Calculated properties

Calculations on AgCu3Pd3 (P63/m, hexagonal) with r²SCAN yield a plasma frequency of 4.66 eV, an rms electron group velocity at E_F of 4.81 ×10⁵ m/s, a ρλ of 13.0 ×10⁻¹⁶ Ω m², a smallest principal plasma frequency of 4.66 eV, a largest principal plasma frequency of 4.67 eV and a resistivity × MFP along the best axis of 11.4 ×10⁻¹⁶ Ω m².

Calculations on CuGa2LaRh (I-4m2, tetragonal) with r²SCAN yield a plasma frequency of 4.32 eV, an rms electron group velocity at E_F of 3.53 ×10⁵ m/s, a ρλ of 11.3 ×10⁻¹⁶ Ω m², a smallest principal plasma frequency of 4.19 eV, a largest principal plasma frequency of 4.57 eV and a resistivity × MFP along the best axis of 11.0 ×10⁻¹⁶ Ω m².

With r²SCAN, we obtain for RuSi2Zr6 (P-62m, hexagonal) a plasma frequency of 3.15 eV, an rms electron group velocity at E_F of 2.55 ×10⁵ m/s, a ρλ of 13.7 ×10⁻¹⁶ Ω m², a smallest principal plasma frequency of 2.62 eV, a largest principal plasma frequency of 4.01 eV and a resistivity × MFP along the best axis of 9.00 ×10⁻¹⁶ Ω m².

Calculations on Ba2IrRh (R3m, rhombohedral) with r2SCAN+rVV10 yield a plasma frequency of 2.67 eV, an rms electron group velocity at E_F of 3.57 ×10⁵ m/s, a ρλ of 28.0 ×10⁻¹⁶ Ω m², a smallest principal plasma frequency of 1.43 eV, a largest principal plasma frequency of 3.11 eV and a resistivity × MFP along the best axis of 20.0 ×10⁻¹⁶ Ω m².

Calculations on CaCu2La2Si4Zn2 (Immm, orthorhombic) with r²SCAN yield a plasma frequency of 2.69 eV, an rms electron group velocity at E_F of 4.06 ×10⁵ m/s, a ρλ of 29.9 ×10⁻¹⁶ Ω m², a smallest principal plasma frequency of 1.39 eV, a largest principal plasma frequency of 3.48 eV and a resistivity × MFP along the best axis of 20.1 ×10⁻¹⁶ Ω m².

Calculations on HfPdPt (I4mm, tetragonal) with r²SCAN yield a plasma frequency of 4.56 eV, an rms electron group velocity at E_F of 5.03 ×10⁵ m/s, a ρλ of 13.1 ×10⁻¹⁶ Ω m², a smallest principal plasma frequency of 3.98 eV, a largest principal plasma frequency of 4.82 eV and a resistivity × MFP along the best axis of 12.4 ×10⁻¹⁶ Ω m².

Calculations on Li5Pt2Si (P-4m2) with r²SCAN yield a plasma frequency of 4.76 eV, an rms electron group velocity at E_F of 6.53 ×10⁵ m/s, a ρλ of 15.2 ×10⁻¹⁶ Ω m², a smallest principal plasma frequency of 3.72 eV, a largest principal plasma frequency of 5.20 eV and a resistivity × MFP along the best axis of 13.0 ×10⁻¹⁶ Ω m².

With r²SCAN, we obtain for As2PdSc6Se3 (C2/m, monoclinic) a plasma frequency of 2.49 eV, an rms electron group velocity at E_F of 3.09 ×10⁵ m/s, a ρλ of 26.4 ×10⁻¹⁶ Ω m², a smallest principal plasma frequency of 1.91 eV, a largest principal plasma frequency of 2.84 eV and a resistivity × MFP along the best axis of 22.3 ×10⁻¹⁶ Ω m².